First-principles data

Formula & Space group & Case & Functional & Remark & Result \\
\hline
am-InGaZnO₄ & - & Zn atom (bonded to 4 O; 2.40 Å from the defect) at interstitial H (charge -1; as a hydroxyl; nearest metals Zn at 2.4 Å, Zn at 2.4 Å, Zn at 2.5 Å, In at 2.7 Å and Ga at 2.8 Å) & HSE06 on r2SCAN geometries & such values missed their lab check; a learned potential made the glass; metals trap two of the electrons, and in HSE06 such forms are almost never as stable as charge +1; includes a lasting rearrangement of the glass & ⁶⁷Zn C_Q -30.1 MHz \\
vacuum-separated HfO₂ (011) slab containing 8 cation planes and constructed from the non-centrosymmetric orthorhombic structure (space group Pca2_1) & - & polar axis c, with 1 × (O replaced by N on the positive face and O replaced by F on the negative face) per 37 Å² cell & r2SCAN+rVV10 & not checked against measurements & average M–F_2c bond length on the negative polar face 2.19 angstrom; average net Bader charge of F with 2 cation neighbors at the P− surface -0.78 e; average M–O_2c bond length on the negative polar face 2.02 angstrom; average net Bader charge of O with 2 cation neighbors at the P− surface -1.27 e; average M–O_3c bond length on the negative polar face 2.11 angstrom; average net Bader charge of O with 3 cation neighbors at the P− surface -1.31 e \\
dehydrated a-SiO₂ surface carrying free OH groups (1.4 per nm²) alongside strained, exposed Si atoms & - & C atom (in CO; bonded to O, and to O and Si of the surface) of reacted CO (inserted into a surface Si-O bond), coverage 0.69 per nm² & r2SCAN on r2SCAN+rVV10 geometries & one small patch, and a learned potential made the glass; the surface is metastable, as it has a lower form; other products may be lower & net Bader charge of the carbon atom in the ground state 1.03 e \\
gas-phase DEA reaction CClBr₂I + e⁻ → CBr₂I + Cl⁻ & - & - & B2GP-PLYP-D3(BJ)//ωB97X-D3(BJ) & not checked against measurements & thermodynamic energy threshold E_thr at 0 K -0.69 eV \\
elementary step cyclo[C(CHCH₂)CHCHCHCHCH]* → cyclo[C(CHCH)CHCHCHCHCH]* + H* on the Ru(101̄5) surface & - & - & rev-vdW-DF2 & not checked against measurements & ΔE_rxn (species adsorbed separately) -0.14 eV \\
diamond cubic Si & Fd-3m & Sb on Si's site next to interstitial C, charge +1, Cs symmetry, local vibrational mode: the 2nd highest of 3, mainly a stretch of Si-C & PBEsol at r2SCAN's lattice & - & ω_harm (64-site cell, 1 k-point) 909 1/cm \\
vacuum-separated Hf₀.₅Zr₀.₅O₂ (1̄01) slab containing 8 cation layers and constructed from the monoclinic structure (space group P21/c) & - & Hf and Zr in alternate planes, 1×2 cell, bare & PBEsol on r2SCAN+rVV10 geometries & not checked against measurements & E_surf (mean of both faces) 1.40 J/m²; ΔE_tot w.r.t. the bulk P21/c phase 383.4 meV per cation; magnitude of the vacuum potential step across the slab 0.00 eV \\
the reaction OSiO* → SiO* + O* on Al-terminated θ-CuAl2(001) & - & - & harmonic transition-state theory on optB88-vdW//rev-vdW-DF2 & the same calculation in rev-vdW-DF2 missed its lab check on barriers & log10 of the reverse rate constant in s⁻¹ at 300 °C, per site at unit coverages 6.6 \\